Computed values

Crystal, Space group, Case, Functional, Remark, Result
cubic Y₂O₃, #206, "complex of nitrogen at the oxygen position and nitrogen at the oxygen position, charge +4, C1 symmetry, atom: one of the defect's two N, with 1 N and 3 Y as neighbours", r2SCAN meta-GGA, -, "Einstein frequency along the stiffest axis (all other atoms fixed) 1539 cm^-1; ν̃_E (intermediate-stiffness axis, all other atoms fixed) 353 cm^-1; ν̃_E (softest axis, all other atoms fixed) 171 cm^-1"
H-terminated Ge(111) (one H per surface Ge atom), -, "etch step (*Ge)GeF3 → *GeF + GeF2(g) (GeF2 leaving), simulation cell of 1.25 nm²", r2SCAN+rVV10, "its k-points omit Γ, so the gap may be too wide", "lowest unoccupied orbital energy ε_LUMO of the slab relative to E_vac (post-step, any volatile product removed) -3.51 eV"
"p(2×1)-O/Mo(110) (0.5 ML, threefold hollow)", -, "surface O atom (bonded to 3 Mo, and to W of the adsorbate; 0.2 Å above the adsorbate-free surface's top heavy atom) beside intact adsorbed WCl5, surface coverage 0.89 nm⁻²", r2SCAN+rVV10, "partly dissociated, with a bond stretched by over 18%; at best metastable, as a reacted form is lower", shortest O–Mo bond length 2.08 Å; longest O–Mo bond length 2.19 Å; d(O–W_ads) 2.00 Å
HCO on ruthenium(101̄5) with a Me-amd precoverage of 2.4 per nm², -, "1.69 nm² cell, Me-amd: N,N'-dimethylacetamidinate", rev-vdW-DF2, an adsorbed state may be short-lived, "shortest interfacial C–Ru bond, adsorbate C to surface Ru 2.08 Å; shortest interfacial H–Ru bond, adsorbate H to surface Ru 1.84 Å; shortest interfacial O–Ru bond, adsorbate O to surface Ru 2.20 Å; intra-adsorbate C–H bond length 1.23 Å; intra-adsorbate C–O bond length 1.37 Å"
a bilayer of ZrSSe (S-Zr-Se from the bottom) on ZrS2 in AbC AbC stacking, -, "sites lettered from the bottom, anions in capitals, strained to a common lattice", DFT-LDA, not checked against measurements, valence band edge referenced to the upper vacuum level -5.885 eV; CBM vs. vacuum (top surface) -5.599 eV
amorphous Ga-Zn-O with Ga:Zn = 1:2, -, "Zn atom (bonded to 4 O; 2.58 Å from the defect) at interstitial H (charge -1; as H on metal; nearest metals Zn at 1.7 Å, Zn at 1.8 Å, Zn at 1.9 Å, Zn at 2.6 Å and Zn at 3.3 Å)", HSE06 on r2SCAN geometries, "such values missed their lab check; a learned potential made the glass; usually not the lowest form at this charge; the sign means little, as η is near 1", ⁶⁷Zn quadrupolar coupling constant C_Q -18.0 MHz
aqueous cleavage of the Si-O bond of Si(OH)2-O in the ring Si(OH)2O(SiH2O)3 (a cluster model of SiO2) by OH⁻ with N(CH3)4⁺, -, "3 extra explicit H2O, [preassociated etchant] = 1 M, associative mechanism", PBE0-D3(BJ)/SMD//B3LYP-D4, this method missed its lab check, "Gibbs free energy of the reactant complex relative to the separated reactants at 25 °C -22.4 kJ mol⁻¹; ΔG_TS1 referenced to the separate reactants (Si–O bond making and H transfer, T = 25 °C) 35.8 kJ mol⁻¹; Gibbs free energy change for forming the intermediate adduct from the separated reactants at 25 °C 4.0 kJ mol⁻¹; ΔG‡(TS2) with respect to the separated reactants for Si–O bond scission at 25 °C 24.9 kJ mol⁻¹; free energy of the product complex with respect to the isolated reactants at 25 °C -28.6 kJ mol⁻¹"
alpha-Al₂O₃, -, "complex of nitrogen at the oxygen position and fluorine at the oxygen position, charge -1, spin 1/2, about C1 symmetry, nucleus: N with 4 Al at 1.83 to 1.90 Å, part of the defect, 3.24 Å from the atom with the most spin", r2SCAN on HSE06 geometries, this charge is never the stable one; in a test radical the isotropic part was over 25% off the all-electron value, ¹⁴N isotropic hyperfine coupling constant 12.7 MHz; axial part b of the ¹⁴N hyperfine interaction (A∥ = a_iso + 2b) 0.80 MHz